DFT (r2SCAN) run on Rb2CdO2 (Pbcn) finished: VB1–VB2 splitting = 0.00 eV
r2SCAN+rVV10 run on monoclinic NH4SbO2 (P21/c) finished: VB1–VB2 splitting = 0.01 eV
r2SCAN+rVV10 run on monoclinic Pm2TbIn3Se6 (C2/m) finished: VB1–VB2 splitting = 1.59 eV
DFT (r2SCAN) run on trigonal Fr3K(SeO3)2 (P-3m1) finished: VB1–VB2 splitting = 0.00 eV